{"compound": "ordered W0.5Mo0.5", "space_group": "Cmmm", "method": "PBE", "lattice constant a [Å]": 3.167, "lattice constant b [Å]": 4.487, "lattice constant c [Å]": 4.486, "density [g/cm³]": 14.57, "mean distance to the nearest neighbour [Å]": 2.746, "shortest distance from W to another atom [Å]": 2.746}
{"compound": "ordered Cs1.5Rb1.5OBr", "space_group": "Fmmm", "method": "SevenNet-0+D3(BJ) (machine-learned potential)", "volume [Å³ per atom]": 35.7}